Task: estimate the r2SCAN+rVV10 result for a bilayer with WSeTe on top of PtSe<sub>2</sub>.
Answer: interfacial binding energy (E<sub>b</sub>) 16.4 meV/Å², interface spacing 3.68 Å and interlayer dipole step -0.220 eV

Q: What does r2SCAN+rVV10 give for a bilayer with HfSe<sub>2</sub> on top of phosphorene?
A: The interfacial binding energy (E<sub>b</sub>) is 16.5 meV/Å², the interface spacing is 3.45 Å and the interlayer dipole step is 0.0203 eV.

Task: estimate the r2SCAN+rVV10 result for PtSTe on PdS2.
Answer: interfacial binding energy (E<sub>b</sub>) 15.9 meV/Å², interface spacing 3.46 Å and interlayer dipole step -0.0506 eV

Q: What does r2SCAN+rVV10 give for SbI3 on In2Se3-oct?
A: The interfacial binding energy (E<sub>b</sub>) is 11.0 meV/Å², the interface spacing is 3.59 Å and the interlayer dipole step is -0.115 eV.

Task: estimate the r2SCAN+rVV10 result for a bilayer with Sb<sub>2</sub>Te<sub>3</sub> on top of WS<sub>2</sub>.
Answer: interfacial binding energy (E<sub>b</sub>) 15.8 meV/Å², interface spacing 3.52 Å and interlayer dipole step -0.0379 eV

Task: estimate the r2SCAN+rVV10 result for a bilayer with LaOI on top of WTeS.
Answer: interfacial binding energy (E<sub>b</sub>) 13.1 meV/Å², interface spacing 3.60 Å and interlayer dipole step -0.100 eV

Task: estimate the r2SCAN+rVV10 result for a bilayer with MgCl<sub>2</sub> on top of antimonene.
Answer: interfacial binding energy (E<sub>b</sub>) 8.37 meV/Å², interface spacing 3.91 Å and interlayer dipole step -0.0914 eV

Task: estimate the r2SCAN+rVV10 result for a bilayer with MoS<sub>2</sub> on top of Mo<sub>0.25</sub>W<sub>0.75</sub>Se<sub>2</sub>.
Answer: interfacial binding energy (E<sub>b</sub>) 17.6 meV/Å², interface spacing 3.47 Å and interlayer dipole step 0.0563 eV

Task: estimate the r2SCAN+rVV10 result for a bilayer with MoSeS on top of PtTeS.
Answer: interfacial binding energy (E<sub>b</sub>) 16.5 meV/Å², interface spacing 3.28 Å and interlayer dipole step -0.110 eV

Q: What does r2SCAN+rVV10 give for a bilayer with CF on top of Bi<sub>2</sub>Te<sub>2</sub>S?
A: The interfacial binding energy (E<sub>b</sub>) is 12.4 meV/Å², the interface spacing is 3.22 Å and the interlayer dipole step is -0.0236 eV.

Q: What does r2SCAN+rVV10 give for YOI on SnS2?
A: The interfacial binding energy (E<sub>b</sub>) is 11.3 meV/Å², the interface spacing is 3.63 Å and the interlayer dipole step is -0.0550 eV.

Q: What does r2SCAN+rVV10 give for PtTeSe on InSe?
A: The interfacial binding energy (E<sub>b</sub>) is 13.5 meV/Å², the interface spacing is 3.34 Å and the interlayer dipole step is 0.104 eV.

Task: estimate the r2SCAN+rVV10 result for a bilayer with LaOBr on top of ZrNBr.
Answer: interfacial binding energy (E<sub>b</sub>) 11.5 meV/Å², interface spacing 3.48 Å and interlayer dipole step 0.000211 eV

Q: What does r2SCAN+rVV10 give for SnO on ZrNCl?
A: The interfacial binding energy (E<sub>b</sub>) is 10.1 meV/Å², the interface spacing is 3.84 Å and the interlayer dipole step is 0.0550 eV.

Q: What does r2SCAN+rVV10 give for PtSe2 on PtSeTe?
A: The interfacial binding energy (E<sub>b</sub>) is 15.1 meV/Å², the interface spacing is 3.58 Å and the interlayer dipole step is 0.197 eV.

Q: What does r2SCAN+rVV10 give for AlOCl on InSe?
A: The interfacial binding energy (E<sub>b</sub>) is 10.2 meV/Å², the interface spacing is 3.46 Å and the interlayer dipole step is -0.0871 eV.

Task: estimate the r2SCAN+rVV10 result for a bilayer with Bi<sub>2</sub>Te<sub>3</sub> on top of In2Se3-oct.
Answer: interfacial binding energy (E<sub>b</sub>) 13.5 meV/Å², interface spacing 3.51 Å and interlayer dipole step -0.166 eV

Task: estimate the r2SCAN+rVV10 result for a bilayer with HfNI on top of HfNCl.
Answer: interfacial binding energy (E<sub>b</sub>) 14.2 meV/Å², interface spacing 3.59 Å and interlayer dipole step 0.0385 eV

Task: estimate the r2SCAN+rVV10 result for a bilayer with InSe on top of HfNI.
Answer: interfacial binding energy (E<sub>b</sub>) 13.3 meV/Å², interface spacing 3.65 Å and interlayer dipole step 0.0996 eV

Task: estimate the r2SCAN+rVV10 result for a bilayer with ZrS<sub>2</sub> on top of MoTe<sub>2</sub> (remark: unreliable, as it has next to no gap).
Answer: interfacial binding energy (E<sub>b</sub>) 15.8 meV/Å², interface spacing 3.57 Å and interlayer dipole step 0.242 eV

Q: What does r2SCAN+rVV10 give for a bilayer with LaOI on top of HfS<sub>3</sub>?
A: The interfacial binding energy (E<sub>b</sub>) is 12.8 meV/Å², the interface spacing is 3.62 Å and the interlayer dipole step is -0.0241 eV.

Q: What does r2SCAN+rVV10 give for a bilayer with MoSTe on top of MoTeSe?
A: The interfacial binding energy (E<sub>b</sub>) is 17.9 meV/Å², the interface spacing is 3.70 Å and the interlayer dipole step is -0.141 eV.

Task: estimate the r2SCAN+rVV10 result for a bilayer with GaS on top of SbI<sub>3</sub>.
Answer: interfacial binding energy (E<sub>b</sub>) 10.5 meV/Å², interface spacing 3.62 Å and interlayer dipole step 0.00399 eV

Task: estimate the r2SCAN+rVV10 result for a bilayer with InSe on top of SnS.
Answer: interfacial binding energy (E<sub>b</sub>) 15.2 meV/Å², interface spacing 3.40 Å and interlayer dipole step 0.0309 eV

Task: estimate the r2SCAN+rVV10 result for a bilayer with Ca(OH)<sub>2</sub> on top of PdSe<sub>2</sub>.
Answer: interfacial binding energy (E<sub>b</sub>) 12.3 meV/Å², interface spacing 2.29 Å and interlayer dipole step -0.220 eV

Task: estimate the r2SCAN+rVV10 result for a bilayer with InOBr on top of BiITe.
Answer: interfacial binding energy (E<sub>b</sub>) 9.90 meV/Å², interface spacing 3.58 Å and interlayer dipole step 0.0201 eV

Q: What does r2SCAN+rVV10 give for a bilayer with PtSe<sub>2</sub> on top of Mo<sub>0.75</sub>W<sub>0.25</sub>Se<sub>2</sub>?
A: The interfacial binding energy (E<sub>b</sub>) is 15.9 meV/Å², the interface spacing is 3.49 Å and the interlayer dipole step is 0.0484 eV.

Q: What does r2SCAN+rVV10 give for a bilayer with SrFI on top of ZrSe<sub>3</sub>?
A: The interfacial binding energy (E<sub>b</sub>) is 11.5 meV/Å², the interface spacing is 3.71 Å and the interlayer dipole step is -0.0316 eV.

Q: What does r2SCAN+rVV10 give for a bilayer with PtSeS on top of PdSe<sub>2</sub>?
A: The interfacial binding energy (E<sub>b</sub>) is 15.8 meV/Å², the interface spacing is 3.16 Å and the interlayer dipole step is 0.200 eV.

Task: estimate the r2SCAN+rVV10 result for WTe2 on MoSe2.
Answer: interfacial binding energy (E<sub>b</sub>) 17.5 meV/Å², interface spacing 3.69 Å and interlayer dipole step -0.0994 eV

Task: estimate the r2SCAN+rVV10 result for MoSi2N4 on Cu2WS4.
Answer: interfacial binding energy (E<sub>b</sub>) 15.5 meV/Å², interface spacing 3.20 Å and interlayer dipole step -0.0852 eV

Q: What does r2SCAN+rVV10 give for a bilayer with BiTeI on top of BiOI?
A: The interfacial binding energy (E<sub>b</sub>) is 10.6 meV/Å², the interface spacing is 3.74 Å and the interlayer dipole step is 0.0228 eV.